r2SCAN+rVV10 predicts that a vacuum-separated HfO$_{2}$ (001) slab containing 6 cation planes and constructed from the tetragonal structure (space group P42/nmc) (orientation given for a 3.6 × 3.6 × 5.2 Å bulk cell, each surface with 2 NH in place of 2 O per 25 Å²) (remark: not checked against measurements; it may have no barrier to the lower form; sensitive to the arrangement of H; only metastable) has an absolute difference in E$_{vac}$ between the top and bottom surfaces of 0.00 eV and a Δ(E$_{vac}$ − E$_{VBM}$) relative to the bare film (bulk VBM, mean of the two faces) of -1.86 eV. HSE06 on r2SCAN+rVV10 geometries gives a slab model of the monoclinic ZrO$_{2}$ (010) surface (P21/c, free-standing, 6 cation layers) (surface loading of 1 HCl for every 27 Å² of each face) (remark: not checked against measurements; sensitive to the arrangement of H) an absolute difference in E$_{vac}$ between the top and bottom surfaces of 0.00 eV and a Δ(E$_{vac}$ − E$_{VBM}$) relative to the bare film (bulk VBM, mean of the two faces) of 0.26 eV. r2SCAN on r2SCAN+rVV10 geometries predicts that an isolated slab of 8 cation layers cleaved from bulk α-Al$_{2}$O$_{3}$ (corundum, R$\bar{3}$c) along the (01$\bar{1}$2) plane (indexed with a = 4.8 Å, b = 4.8 Å, c = 13.0 Å, coverage of 1 HCl per 24 Å² on each surface) (remark: not checked against measurements; sensitive to the arrangement of H) has an absolute difference in E$_{vac}$ between the top and bottom surfaces of 0.00 eV. LDA on r2SCAN+rVV10 geometries predicts that a free-standing (010) slab of polar orthorhombic (Pca21) Hf$_{0.5}$Zr$_{0.5}$O$_{2}$ with 6 cation layers (polarized along c, alternating planes of hafnium and zirconium, 2 oxygen per 27 Å² of each face exchanged one-to-one for NH) (remark: not checked against measurements; sensitive to the arrangement of H) has an absolute difference in E$_{vac}$ between the top and bottom surfaces of 0.00 eV. r2SCAN+rVV10 predicts that a freestanding (110)-oriented rutile TiO$_{2}$ (P42/mnm) film 4 cation layers thick (2 by 1 cell, each surface having taken up 4 H$_{2}$O for every 38 Å²) (remark: not checked against measurements; some molecules are loosely bound and turn easily; sensitive to the arrangement of H) has an absolute difference in E$_{vac}$ between the top and bottom surfaces of 0.00 eV and a Δ(E$_{vac}$ − E$_{VBM}$) relative to the bare film (bulk VBM, mean of the two faces) of -1.03 eV. r2SCAN+rVV10 predicts that an unsupported ($\bar{2}$01) thin film of β-phase (C2/m) Ga$_{2}$O$_{3}$ with a thickness of 6 cation layers (indexed on a 12.2 × 3.0 × 5.8 Å cell, 2×1 cell, with 2 × (O replaced by NH) on each face per 45 Å² cell) (remark: not checked against measurements; sensitive to the arrangement of H) has an absolute difference in E$_{vac}$ between the top and bottom surfaces of 0.01 eV and a Δ(E$_{vac}$ − E$_{VBM}$) relative to the bare film (bulk VBM, mean of the two faces) of -1.33 eV. r2SCAN+rVV10 gives a (10$\bar{1}$0) slab in vacuum with 6 cation layers cleaved from bulk wurtzite ZnO (space group P6_3mc) (2 by 1 cell, each surface having taken up 5 H$_{2}$O for every 34 Å²) (remark: not checked against measurements; some molecules are loosely bound and turn easily; sensitive to the arrangement of H) an absolute difference in E$_{vac}$ between the top and bottom surfaces of 0.01 eV and a Δ(E$_{vac}$ − E$_{VBM}$) relative to the bare film (bulk VBM, mean of the two faces) of 0.06 eV. PBEsol on r2SCAN+rVV10 geometries gives a freestanding (110)-oriented rutile SnO$_{2}$ (P42/mnm) film 4 cation layers thick (2 by 1 cell, each surface having taken up 1 NH$_{3}$ for every 43 Å²) (remark: not checked against measurements; sensitive to the arrangement of H) an absolute difference in E$_{vac}$ between the top and bottom surfaces of 0.00 eV. r2SCAN on r2SCAN+rVV10 geometries gives a (10$\bar{1}$0) slab in vacuum with 6 cation layers cleaved from bulk wurtzite AlN (space group P6_3mc) (2 by 1 cell, each surface having taken up 4 H$_{2}$O for every 31 Å²) (remark: not checked against measurements; sensitive to the arrangement of H) an absolute difference in E$_{vac}$ between the top and bottom surfaces of 0.00 eV. r2SCAN+rVV10 predicts that a (10$\bar{1}$0) slab in vacuum with 6 cation layers cleaved from bulk wurtzite GaN (space group P6_3mc) (2 by 1 cell, each surface having taken up 3 HF for every 33 Å²) (remark: not checked against measurements; some molecules are loosely bound and turn easily; sensitive to the arrangement of H) has an absolute difference in E$_{vac}$ between the top and bottom surfaces of 0.00 eV and a Δ(E$_{vac}$ − E$_{VBM}$) relative to the bare film (bulk VBM, mean of the two faces) of 2.11 eV.